Simulation summary

compound & symmetry & system & method & remark & resonance frequency for phonon scattering [THz] \\
\hline
4H-SiC & P63mc & H on C's site, 4H polytype, quasi-cubic (k) C site, charge +1, H relaxed off the site & r²SCAN + T-matrix & not checked against measurements; the defect's scattering is probably a little low; a weak resonance can come from the cell's size & 3.5 \\